DFT results

According to rev-vdW-DF2, SiMe2(NMe2)2 adsorbed on bare cubic TaN(100), distorted (coverage 0.65 per nm², intact) (remark: partly dissociated, with a bond stretched by over 18%; the thin slab distorts; the surface is metastable, as it has a lower form) has a shortest bond from adsorbate N to surface Ta of 2.29 Å.

At the RPBE level, NH2 adsorbed on bare Ta(110) (coverage 0.81 per nm², intact) shows a shortest bond from adsorbate N to surface Ta of 2.28 Å.